compound	symmetry	functional	remark	calculated smallest direct gap [eV]
BaSrP2F10	Imm2	DFT (PBEsol)	doubtful: it relaxed to a cell whose proportions differ from the given one's by over 8%	4.458